Simulation summary

Within a mean-field microkinetic model on optB88-vdW//rev-vdW-DF2 (worse than guessing on published processes), Rh deposition on an Rh(111) substrate by thermal ALD with sequential exposures to Rh(CH2CHCH2)(CO)2 and then (CH3)3CNH2 (doses: 10 Pa for 2 s then 100 Pa for 10 s, with 5 s purges) (remark: this model missed its lab check; the model has no sink for the precursor's carbon, so any that stays limits growth; no growth of Rh, with solid C favoured; that may be false, as this functional puts deposition too far uphill) is found to have a net per-cycle Rh growth at 100 °C of 0.00 atoms/nm².